Calculated properties

zinc-blende GaSb (F-43m), (110) surface, 8.6 Å film / LDA / computed lowest direct band-gap energy E_dir 0.972 eV [observed: bulk GaSb (F-43m): band gap = 0.68 eV (300 K)]
In3Al2NAs4 (R3m) / GGA-PBEsol (remark: doubtful) / Hill-averaged shear modulus GH 31.01 GPa / Hill Young's modulus EH 80.89 GPa / elastic tensor component C11 115.6 GPa / elastic tensor component C12 45.11 GPa / elastic tensor component C13 40.44 GPa / elastic tensor component C33 137.9 GPa
In2GaN3 (P3m1), Sn substituting for Ga (site 1 of 2), 1 in 6 / GGA-PBE (remark: doubtful) / substitution energy E_sub 1.04 eV
monoclinic SrSiN2 (No. 14), (010) face, 10.9 Å thick layer / PET-OMat-S+D3(BJ) (machine-learned potential) / surface energy γ 1.84 J/m2
Li2Fe2PAs (P4mm), C substituting for P, 1 in 4 / GGA-PBE / substitution energy E_sub 1.90 eV
trigonal TiSiC2 (No. 156) / GGA-PBE / volume per atom 11.8 Å^3/atom
trigonal InAlPSb (No. 156), neutral phosphorus on the aluminum site, supercell of 36 atoms / LAK (remark: doubtful) / cell spin magnetic moment 0.248 μ_B / highest spin magnetic moment among all atomic sites 0.021 μ_B
NaAg2NbTe4 (Fmm2) / GGA-PBEsol / length of lattice vector a 9.446 Å / unit-cell parameter b 9.459 Å / c 11.76 Å / theoretical density 5.321 g cm⁻³ / average nearest-neighbor distance ⟨dNN⟩ 2.699 Å / avg. distance from Nb to its 4 NNs 2.605 Å